Computed values

| compound | symmetry | case | method | remark | result |
|---|---|---|---|---|---|
| Zr2Al | I4/mcm, No. 140 | r2SCAN structure | r2SCAN + spin-orbit coupling + Boltzmann transport with a constant mean free path | the same calculation in r2SCAN missed its lab check | 295 K ordinary Hall coeff. (low field, B along a, − for electrons, + for holes) 0.651 ×10⁻¹⁰ m³/C; normal Hall coefficient at 295 K in a weak magnetic field parallel to c (negative for n-type conduction) 3.38 ×10⁻¹⁰ m³/C; ordinary RH at 295 K (low-field limit, directional average, negative if electron-like) 1.56 ×10⁻¹⁰ m³/C |
| famatinite-type Cu3AsSe4 | - | r2SCAN structure | HSE06 + Boltzmann transport with a constant relaxation time | the same calculation in r2SCAN missed its lab check on Hall coefficients for a constant mean free path; its Fermi surface is small, so slight doping could change this greatly; a component's sign depends on the scattering that is assumed | 295 K ordinary Hall coeff. (low field, B along a, − for electrons, + for holes) -239 ×10⁻¹⁰ m³/C; normal Hall coefficient at 295 K in a weak magnetic field parallel to c (negative for n-type conduction) -246 ×10⁻¹⁰ m³/C; ordinary RH at 295 K (low-field limit, directional average, negative if electron-like) -242 ×10⁻¹⁰ m³/C |
| Pd3Tl2Se2 | R-3m, No. 166 | r2SCAN structure | r2SCAN + spin-orbit coupling + Boltzmann transport with a constant relaxation time | the same calculation in r2SCAN missed its lab check on Hall coefficients for a constant mean free path | 295 K ordinary Hall coeff. (low field, B along a, − for electrons, + for holes) -3.39 ×10⁻¹⁰ m³/C; normal Hall coefficient at 295 K in a weak magnetic field parallel to c (negative for n-type conduction) -2.93 ×10⁻¹⁰ m³/C; ordinary RH at 295 K (low-field limit, directional average, negative if electron-like) -3.23 ×10⁻¹⁰ m³/C |
| antiperovskite Y3InC | - | r2SCAN structure | PBEsol + Boltzmann transport with a constant mean free path | the same calculation in r2SCAN missed its lab check; its Fermi surface is small, so slight doping could change this greatly | weak-field ordinary Hall coefficient at 295 K -139 ×10⁻¹⁰ m³/C |
| PdSn3 | Cmce, No. 64 | r2SCAN structure, axes b < c < a | r2SCAN + Boltzmann transport with a constant mean free path | this method missed its lab check; the bands' parts of the mean Hall coefficient nearly cancel, so unequal scattering could change even its sign | 295 K ordinary Hall coeff. (low field, B along a, − for electrons, + for holes) -5.09 ×10⁻¹⁰ m³/C; low-field Hall coefficient R0 for H ∥ b at T = 295 K 2.80 ×10⁻¹⁰ m³/C; normal Hall coefficient at 295 K in a weak magnetic field parallel to c (negative for n-type conduction) -1.91 ×10⁻¹⁰ m³/C; ordinary RH at 295 K (low-field limit, directional average, negative if electron-like) -1.40 ×10⁻¹⁰ m³/C |
| LuNiSn | Pnma, No. 62 | r2SCAN structure, axes b < a < c | r2SCAN + spin-orbit coupling + Boltzmann transport with a constant relaxation time | the same calculation in r2SCAN missed its lab check on Hall coefficients for a constant mean free path | 295 K ordinary Hall coeff. (low field, B along a, − for electrons, + for holes) 6.85 ×10⁻¹⁰ m³/C; low-field Hall coefficient R0 for H ∥ b at T = 295 K 0.198 ×10⁻¹⁰ m³/C; normal Hall coefficient at 295 K in a weak magnetic field parallel to c (negative for n-type conduction) 3.06 ×10⁻¹⁰ m³/C; ordinary RH at 295 K (low-field limit, directional average, negative if electron-like) 3.37 ×10⁻¹⁰ m³/C |
| A15 Mo3Ga | Pm-3n, No. 223 | r2SCAN structure | r2SCAN + spin-orbit coupling + Boltzmann transport with a constant mean free path | the same calculation in r2SCAN missed its lab check | weak-field ordinary Hall coefficient at 295 K -2.21 ×10⁻¹⁰ m³/C |
| Zr5NiSb3 | P6_3/mcm, No. 193 | r2SCAN structure | r2SCAN + spin-orbit coupling + Boltzmann transport with a constant relaxation time | the same calculation in r2SCAN missed its lab check on Hall coefficients for a constant mean free path; the mean Hall coefficient's sign depends on the scattering that is assumed; so anisotropic that a polycrystal's value can lie far from the mean | 295 K ordinary Hall coeff. (low field, B along a, − for electrons, + for holes) -0.230 ×10⁻¹⁰ m³/C; normal Hall coefficient at 295 K in a weak magnetic field parallel to c (negative for n-type conduction) -5.89 ×10⁻¹⁰ m³/C; ordinary RH at 295 K (low-field limit, directional average, negative if electron-like) -2.12 ×10⁻¹⁰ m³/C |
| pyrite-type PtBi2 | - | r2SCAN structure | HSE06 + Boltzmann transport with a constant mean free path | the same calculation in r2SCAN missed its lab check; without dispersion, so weakly bound layers or chains may lie too far apart; the mean Hall coefficient's sign depends on the scattering that is assumed | weak-field ordinary Hall coefficient at 295 K 6.05 ×10⁻¹⁰ m³/C |
| Pd2PbBi | Cmc21 | r2SCAN structure, axes b < a < c | r2SCAN + Boltzmann transport with a constant mean free path | this method missed its lab check; a component's sign depends on the scattering that is assumed; the bands' parts of the mean Hall coefficient nearly cancel, so unequal scattering could change even its sign | 295 K ordinary Hall coeff. (low field, B along a, − for electrons, + for holes) -1.71 ×10⁻¹⁰ m³/C; low-field Hall coefficient R0 for H ∥ b at T = 295 K -0.177 ×10⁻¹⁰ m³/C; normal Hall coefficient at 295 K in a weak magnetic field parallel to c (negative for n-type conduction) 1.03 ×10⁻¹⁰ m³/C; ordinary RH at 295 K (low-field limit, directional average, negative if electron-like) -0.284 ×10⁻¹⁰ m³/C |
| Hf9Ni11 | I4/m, No. 87 | r2SCAN structure | PBEsol + Boltzmann transport with a constant mean free path | the same calculation in r2SCAN missed its lab check | 295 K ordinary Hall coeff. (low field, B along a, − for electrons, + for holes) 1.96 ×10⁻¹⁰ m³/C; normal Hall coefficient at 295 K in a weak magnetic field parallel to c (negative for n-type conduction) 7.31 ×10⁻¹⁰ m³/C; ordinary RH at 295 K (low-field limit, directional average, negative if electron-like) 3.74 ×10⁻¹⁰ m³/C |
| Au3Cd | Pm-3m, No. 221 | r2SCAN structure | HSE06 + Boltzmann transport with a constant relaxation time | the same calculation in r2SCAN missed its lab check on Hall coefficients for a constant mean free path | weak-field ordinary Hall coefficient at 295 K -0.367 ×10⁻¹⁰ m³/C |
| Chevrel phase InMo6Se8 | R-3, No. 148 | r2SCAN structure | PBEsol + Boltzmann transport with a constant mean free path | the same calculation in r2SCAN missed its lab check; a component's sign depends on the scattering that is assumed | 295 K ordinary Hall coeff. (low field, B along a, − for electrons, + for holes) -1.16 ×10⁻¹⁰ m³/C; normal Hall coefficient at 295 K in a weak magnetic field parallel to c (negative for n-type conduction) -7.21 ×10⁻¹⁰ m³/C; ordinary RH at 295 K (low-field limit, directional average, negative if electron-like) -3.18 ×10⁻¹⁰ m³/C |
| tetragonal PdO | - | r2SCAN structure | LAK + Boltzmann transport with a constant mean free path | the same calculation in r2SCAN missed its lab check; it has a gap, or nearly one, in some functional, so may be no metal; the mean Hall coefficient's sign depends on the scattering that is assumed | 295 K ordinary Hall coeff. (low field, B along a, − for electrons, + for holes) -8.65 ×10⁻¹⁰ m³/C; normal Hall coefficient at 295 K in a weak magnetic field parallel to c (negative for n-type conduction) 28.7 ×10⁻¹⁰ m³/C; ordinary RH at 295 K (low-field limit, directional average, negative if electron-like) 3.81 ×10⁻¹⁰ m³/C |
| Ca2Zn3Sn6 | Cmcm, No. 63 | r2SCAN structure, axes c < a < b | HSE06 + Boltzmann transport with a constant relaxation time | the same calculation in r2SCAN missed its lab check on Hall coefficients for a constant mean free path; the mean Hall coefficient's sign depends on the scattering that is assumed | 295 K ordinary Hall coeff. (low field, B along a, − for electrons, + for holes) 12.7 ×10⁻¹⁰ m³/C; low-field Hall coefficient R0 for H ∥ b at T = 295 K -3.88 ×10⁻¹⁰ m³/C; normal Hall coefficient at 295 K in a weak magnetic field parallel to c (negative for n-type conduction) 8.75 ×10⁻¹⁰ m³/C; ordinary RH at 295 K (low-field limit, directional average, negative if electron-like) 5.85 ×10⁻¹⁰ m³/C |
| ThCr2Si2-type SrPd2Sb2 | - | r2SCAN structure | HSE06 + Boltzmann transport with a constant relaxation time | the same calculation in r2SCAN missed its lab check on Hall coefficients for a constant mean free path | 295 K ordinary Hall coeff. (low field, B along a, − for electrons, + for holes) 1.29 ×10⁻¹⁰ m³/C; normal Hall coefficient at 295 K in a weak magnetic field parallel to c (negative for n-type conduction) -0.771 ×10⁻¹⁰ m³/C; ordinary RH at 295 K (low-field limit, directional average, negative if electron-like) 0.606 ×10⁻¹⁰ m³/C |
| Ca5Au4 | P2_1/c, No. 14 | r2SCAN structure, axes c < a < b | PBEsol + Boltzmann transport with a constant mean free path | the same calculation in r2SCAN missed its lab check | ordinary RH at 295 K (low-field limit, directional average, negative if electron-like) -3.35 ×10⁻¹⁰ m³/C |
| Y2Zn17 | R-3m, No. 166 | r2SCAN structure | r2SCAN + Boltzmann transport with a constant relaxation time | this method missed its lab check on Hall coefficients for a constant mean free path; the mean Hall coefficient's sign depends on the scattering that is assumed; may not be converged | 295 K ordinary Hall coeff. (low field, B along a, − for electrons, + for holes) -1.37 ×10⁻¹⁰ m³/C; normal Hall coefficient at 295 K in a weak magnetic field parallel to c (negative for n-type conduction) 0.805 ×10⁻¹⁰ m³/C; ordinary RH at 295 K (low-field limit, directional average, negative if electron-like) -0.645 ×10⁻¹⁰ m³/C |
| Lu2NiSn6 | Cmmm, No. 65 | r2SCAN structure, axes a < c < b | r2SCAN + Boltzmann transport with a constant mean free path | this method missed its lab check; a component's sign depends on the scattering that is assumed; so anisotropic that a polycrystal's value can lie far from the mean | 295 K ordinary Hall coeff. (low field, B along a, − for electrons, + for holes) 5.50 ×10⁻¹⁰ m³/C; low-field Hall coefficient R0 for H ∥ b at T = 295 K 1.69 ×10⁻¹⁰ m³/C; normal Hall coefficient at 295 K in a weak magnetic field parallel to c (negative for n-type conduction) 4.13 ×10⁻¹⁰ m³/C; ordinary RH at 295 K (low-field limit, directional average, negative if electron-like) 3.77 ×10⁻¹⁰ m³/C |
| Mg3Au | P6_3/mmc, No. 194 | r2SCAN structure | LAK + Boltzmann transport with a constant mean free path | the same calculation in r2SCAN missed its lab check | 295 K ordinary Hall coeff. (low field, B along a, − for electrons, + for holes) 2.99 ×10⁻¹⁰ m³/C; normal Hall coefficient at 295 K in a weak magnetic field parallel to c (negative for n-type conduction) 1.43 ×10⁻¹⁰ m³/C; ordinary RH at 295 K (low-field limit, directional average, negative if electron-like) 2.47 ×10⁻¹⁰ m³/C |
| CsCu4Se3 | P4/mmm, No. 123 | r2SCAN structure | r2SCAN + spin-orbit coupling + Boltzmann transport with a constant relaxation time | the same calculation in r2SCAN missed its lab check on Hall coefficients for a constant mean free path; so anisotropic that a polycrystal's value can lie far from the mean | 295 K ordinary Hall coeff. (low field, B along a, − for electrons, + for holes) 7.53 ×10⁻¹⁰ m³/C; normal Hall coefficient at 295 K in a weak magnetic field parallel to c (negative for n-type conduction) 5.02 ×10⁻¹⁰ m³/C; ordinary RH at 295 K (low-field limit, directional average, negative if electron-like) 6.70 ×10⁻¹⁰ m³/C |
| Ba2NiSi3 | P-62m, No. 189 | r2SCAN structure | PBEsol + Boltzmann transport with a constant relaxation time | the same calculation in r2SCAN missed its lab check on Hall coefficients for a constant mean free path; the mean Hall coefficient's sign depends on the scattering that is assumed; so anisotropic that a polycrystal's value can lie far from the mean | 295 K ordinary Hall coeff. (low field, B along a, − for electrons, + for holes) 3.33 ×10⁻¹⁰ m³/C; normal Hall coefficient at 295 K in a weak magnetic field parallel to c (negative for n-type conduction) 13.1 ×10⁻¹⁰ m³/C; ordinary RH at 295 K (low-field limit, directional average, negative if electron-like) 6.59 ×10⁻¹⁰ m³/C |
| CaPdCd2 | Pnma, No. 62 | r2SCAN structure, axes c < a < b | LAK + Boltzmann transport with a constant mean free path | the same calculation in r2SCAN missed its lab check; the mean Hall coefficient's sign depends on the scattering that is assumed | 295 K ordinary Hall coeff. (low field, B along a, − for electrons, + for holes) -0.086 ×10⁻¹⁰ m³/C; low-field Hall coefficient R0 for H ∥ b at T = 295 K 0.191 ×10⁻¹⁰ m³/C; normal Hall coefficient at 295 K in a weak magnetic field parallel to c (negative for n-type conduction) 3.58 ×10⁻¹⁰ m³/C; ordinary RH at 295 K (low-field limit, directional average, negative if electron-like) 1.23 ×10⁻¹⁰ m³/C |
| Ca3Ag8 | Im-3m, No. 229 | r2SCAN structure | LAK + Boltzmann transport with a constant mean free path | the same calculation in r2SCAN missed its lab check | weak-field ordinary Hall coefficient at 295 K -4.49 ×10⁻¹⁰ m³/C |